Calculated properties

Within PBE0-D3(BJ)//ωB97X-D3(BJ), the gas-phase dissociative electron attachment e⁻ + GeCl3(OPh) → GeCl2(OPh)⁻ + Cl (remark: not checked against measurements) is found to have a minimum energy thermochemically required for the reaction at 0 K of 0.09 eV.
Within CCSD(T)//ωB97X-D3(BJ), Ru(NH2)2⁻ formation through loss of neutral NH2 in DEA to gaseous Ru(NH2)3 (remark: not checked against measurements; a structure keeps a stray imaginary mode) is found to have a minimum energy thermochemically required for the reaction at 0 K of 2.02 eV.
The reaction Ru(EtCp)(NC4H4) → C11H12NRu* + H* (by C-H scission; Ru(EtCp)(NC4H4) = (ethylcyclopentadienyl)(pyrrolyl)ruthenium) at a full inhibitor layer of butanethiol (bound by BuSH → C4H9S* + ½ H2; 5.7 per nm²), less one molecule per cell, on clean ruthenium (0001) surface (1.57 nm² cell) was studied in rev-vdW-DF2//r2SCAN+rVV10 (remark: not checked against measurements; an unconfirmed saddle), where its ETS − E(separated reactants) equals 0.89 eV, its Ea from the adsorbed state equals 1.46 eV and its ΔETS, inhibited minus uninhibited surface, each at its best site equals 3.96 eV.
Within PBE0-D3(BJ)//ωB97X-D3(BJ), the gas-phase ion-pair formation e⁻ + SiMe2(nBu) → SiMe2⁻ + nBu⁺ (rearranged) + e⁻ (remark: not checked against measurements) is found to have a minimum energy thermochemically required for the reaction at 0 K of 9.15 eV.
An ordered alloy with calcium at a site fraction x = 1/8 on the aluminum sublattice of AlN (P6_3mc, #186) (wurtzite structure, neutral Al7CaN8 cell of symmetry Cm, in shear on (10-10) along [-12-10], other stresses relaxed) was studied in PBEsol (remark: not checked against measurements; the structure may change to another form before the highest stress; the cell distorts with no load, and only one orientation of that was followed; earlier instabilities weren't tested), where its ideal shear strength (first maximum of the true stress) equals 10.1 GPa, its engineering shear strain at peak shear stress equals 21 % and its change in ideal shear strength relative to the pure host equals -39.7 %.
Within r2SCAN+rVV10, polar orthorhombic HfO2 (space group 29) with cation-site Sr at 3.12% and compensating O vacancies on 1.56% of the O sublattice ((111) film at -3% biaxial strain, one quasi-random Hf31SrO63 cell, uniform polarization reversal with the polar and spacer layers swapping roles) (remark: not checked against measurements) is found to have a ferroelectric switching barrier of 51.4 meV per formula unit, a reaction energy of polarization switching, E_final − E_initial, without dopant rearrangement of 40.9 meV per formula unit, a c-axis spontaneous polarization, half the polarization change on switching of 53.3 μC/cm2 and a spontaneous polarisation normal to the film surface, Ps,⊥ of 32.1 μC/cm2.
Within PBEsol + Landauer transport, the bcc Mo(110) / 7.5 F atoms per nm² / CsCl-type NiAl(110) junction (listed from the bottom up, matched at 9:6 surface cells, strained by up to 2.5%, each crystal's close-packed rows turned from the last one's by 16°) (remark: the same calculation in r2SCAN missed its lab check on sharp joins of pure metals; an idealized interface; a lower structure may exist) is found to have a resistance-area product of 2.25 fΩ m², an average probability that an electron coming from the lower Mo is reflected of 72.6 %, a mean electron reflection probability for incidence from the upper NiAl of 70.1 % and a G/A (Landauer) of 0.3166 ×10¹⁵ S/m².
Within B3LYP-D4/C-PCM, the third transition state for Si–N bond cleavage by aqueous NH2O⁻ in the silicon nitride cluster model Si(OH)3-NHSiH3 (3 further explicit waters, etchant at 1 mol/L, associative path; at this point: Si-N breaks and H transfer) is found to have an interatomic distance r(Si-N) for the bond to the departing group of 2.137 Å and an imaginary frequency magnitude of 811 1/cm.
C_O in monoclinic HfO2 (threefold O site, charge +4, C relaxed off the site, like an interstitial beside a vacancy) was studied in HSE06, where its minimum carbon–oxygen separation within the combined coordination environment of C and its starting site equals 1.30 Å, its longitudinal spring constant between carbon and its nearest oxygen atom among the neighbors of its relaxed and initial positions equals 36.4 eV/Å², its C–O distance for the 2nd nearest O atom among the neighbors of C and of its initial site equals 1.31 Å, its longitudinal force constant between C and the 2nd nearest of the O atoms neighboring it or its starting site equals 34.2 eV/Å², its C–O distance for the 3rd nearest O atom among the neighbors of C and of its initial site equals 2.38 Å and its C–O bond-stretching force constant (3rd closest O atom among the neighbours of C and of its original site) equals 0.0 eV/Å².
The H_i–Si_N complex in β-Si3N4 (charge +1, spin 1/2, on the N site with 3 Si at a mean 1.74 Å, about Cs symmetry, nucleus: Si with 3 N at 1.72 to 1.75 Å and 1 Si at 2.19 Å, 2.19 Å from the atom with the most spin, mean of 2 alike) was studied in HSE06 (remark: this charge is never the stable one; the isotropic part lacks core polarization), where its smallest-magnitude principal value of the ²⁹Si hyperfine tensor equals -19.5 MHz, its ²⁹Si principal hyperfine coupling constant (intermediate in magnitude) equals -20.1 MHz and its largest-magnitude principal value of the ²⁹Si hyperfine tensor equals -32.9 MHz.
the first intermediate in the aqueous cleavage of the Si-O bond of Si(OH)3-OTi(OH)3 (a cluster model of a silicate of Ti) by water (helped by H3PO4) (3 further explicit waters, etchant at 1 mol/L, associative path; at this point: adduct) was studied in B3LYP-D4/C-PCM, where its interatomic distance r(Si-O) for the bond to the departing group equals 1.722 Å.
The reaction Si-H + HF → Si-F + H2 of one molecule with one Si-H bond in a-SiN:H ([H] = 20 at.%, cell composition Si44N62H26) (at one 1.48 Å bond picked for a low transition state, with the attacked Si bonded to H at 1.48, N at 1.71, N at 1.76 and N at 1.79 Å, and the leaving H to 1 Si) was studied in transition-state theory on r2SCAN+rVV10 (remark: not checked against measurements; the glass is a bond-switching model; other bonds change too; may be several orders of magnitude too high; the highest of 2 saddles; a higher saddle may lie on the way; no tunnelling or back reaction), where its log10 of the first-order rate constant in s⁻¹ at 25 °C for a molecule adjacent to the bond equals -16.0 and its log₁₀ k_eff (effective rate per bond in s⁻¹, equilibrium with 1 bar gas, 25 °C) equals -16.0.
one Al atom on suspended single-layer h-BN with a 21.8° tilt GB made of 5-7 rings, N-N bonded was studied in RPBE on r2SCAN+rVV10 geometries (remark: the same calculation in r2SCAN+rVV10 missed its lab check), where its adsorption energy at the most stable site, relative to the isolated atom (positive = bound) equals 2.13 eV and its energy of the most strongly bound site measured from the adatom state on the pristine sheet equals -2.17 eV.
Within r2SCAN+rVV10, one Ti atom on free-standing pristine graphene (at the transition state for passing through) is found to have a magnitude of z relative to the sheet midplane of 0.43 Å, a net atomic charge of Ti from Bader analysis of 1.77 e, a nearest-neighbor Ti–C distance of 1.93 Å and an E_def of the sheet of 13.18 eV.
Within rev-vdW-DF2//r2SCAN+rVV10, GaMe3 adsorbed on bare α-MoO3(010) (coverage 0.77 per nm², reacted: split into GaCH3 (on O) and C2H6 (unbound), 2 Ga-C bonds opened and 1 C-C bond formed) (remark: not checked against measurements; electrons probably enter the slab's conduction band, so it's sensitive to the cell and method; other products may be lower) is found to have an adsorption energy of the reacted state relative to the gas-phase molecule (negative if exothermic) of -2.07 eV.
the cleavage of the Si–Si bond in the Si cluster model Si(SiH3)(OH)2-SiH3 by HF in water (3 further explicit waters, etchant at 1 mol/L, associative path) was studied in ωB97M-V/C-PCM//B3LYP-D4 (remark: this method missed its lab check), where its maximum Gibbs energy rise from the reactants or any minimum to a later transition state at 25 °C equals 81.0 kJ mol⁻¹ and its decadic logarithm of the Eyring–Polanyi rate per bond in s⁻¹ at 25 °C with etchant at 1 mol dm⁻³ equals -1.4.